{"formula": "BIrK₃", "sg": "P4/nmm, tetragonal", "xc": "r2SCAN", "shear modulus [GPa]": 10, "Young's modulus [GPa]": 24}
{"formula": "GeS₄Zn₂", "sg": "I4̄, tetragonal", "xc": "r²SCAN, static, by perturbation theory", "powder-averaged static d [pm/V]": 15.40, "largest static d for like polarisations [pm/V]": 21.04}
{"formula": "Cu2Zn3Se5", "sg": "R3m", "xc": "r2SCAN", "magnetic moment [μB per atom]": 0.0}
{"formula": "CdCsSb", "sg": "P4/nmm, tetragonal", "xc": "r²SCAN+rVV10", "density [g/cm³]": 5.67, "energy above competing phases [meV/atom]": -83, "cohesive energy [eV/atom]": 2.17, "states at Fermi level [per eV per atom]": 0.09}